compound; space group; case; theory; result; observed
tetragonal CsAuO; I4/mmm; -; r2SCAN; "density 7.09 g/cm³; cohesive energy 3.26 eV/atom"; CsAuO (tetragonal, KAgO type, I-4): density = 7.21 g/cm³ (X-ray)
KZr8Ga2Si4As2; Cmmm; -; r2SCAN; "surface energy of the lowest termination of the easiest face 0.35 J/m²; work function of the lowest termination of the easiest face 2.02 eV"; -
BiSe2; C2/m; -; r2SCAN+rVV10; "density 7.27 g/cm³; energy above competing phases 16 meV/atom; cohesive energy 2.98 eV/atom"; -
triclinic GdBi15Te16Se16 (0 1 2) surface; P1; -; r2SCAN+rVV10; surface energy 0.37 J/m2; -
Ba6CaNi2W3O18; P-3m1; -; r2SCAN; "density 7.14 g/cm³; energy above competing phases 18 meV/atom; cohesive energy 6.04 eV/atom"; -
monoclinic ordered ZnBeSe0.5S1.5; P2_1; -; r2SCAN+rVV10; "density 3.88 g/cm³; cohesive energy 3.91 eV/atom"; -
orthorhombic Cs2AgAsTe4; Fddd; -; HSE06; calculated band gap 0.38 eV; -
monoclinic ScZr5ZnSb; C2; -; r2SCAN+rVV10; calculated band gap 0.00 eV; -
monoclinic TeSe5; C2; -; r2SCAN+rVV10; bulk modulus 21 GPa; -
orthorhombic Ca2YAu3; Cmmm; -; r2SCAN; volume 23.3 Å³/atom; -
Na3LaH2O2; Pmma; -; PBEsol, at the ground state's structure; estimated depth of Ce³⁺'s 5d level below the conduction band 0.25 eV; -
VNi12AuZn2; I4/mmm; -; r2SCAN; volume 11.3 Å³/atom; -
orthorhombic Co2Ni3Be4Si2 (1 0 0) surface; Immm; -; r2SCAN; work function 4.86 eV; -
cubic Th3Ir3O11; Pn-3; V(O)^{0}; r2SCAN; change of the net moment by a vacancy -0.04 μB; -
cubic TiFe4Si3; Im-3m; -; r2SCAN; "shear modulus 180 GPa; Young's modulus 440 GPa"; -
triclinic Ca8Ti7TcO24 (0 1 -1) surface; P-1; -; r2SCAN; surface energy 1.29 J/m2; -
cubic BaFeO3; Pm-3m; -; r2SCAN; "shear modulus 99 GPa; Young's modulus 246 GPa"; -
orthorhombic Ba6Hf5TiO18; Amm2; -; HSE06; calculated band gap 4.53 eV; -
KAu4In6; P-6m2; -; r2SCAN; net moment 0.00 μB/atom; -
Ho2ScRu2Si3; Amm2; -; r2SCAN; mean energy of a set of vacancies 2.39 eV; -
rhombohedral NaSr3SbO6 (11-20) surface; R-3c; -; r2SCAN+rVV10; ionization energy 3.96 eV; -
Cu4Be; I4/m; -; r2SCAN; energy of formation -0.02 eV/atom; -
hexagonal Ti4Ni3Pd9; P-6m2; -; r2SCAN; volume 14.0 Å³/atom; -
rhombohedral PuB6O12; R-3; -; r2SCAN+rVV10; "density 3.43 g/cm³; energy above competing phases 153 meV/atom; cohesive energy 6.45 eV/atom"; -